Computed values

We ran r2SCAN on ZrScS3 in P2_1/m, No. 11 and found that its wavelength (dip in reflectance) is 710 nm and its reflectance (dip in reflectance) is 14 %. When Y6AsTe5 in C2/m, No. 12 is calculated with r2SCAN+rVV10, the wavelength (dip in reflectance) is 540 nm and the reflectance (dip in reflectance) is 16 %.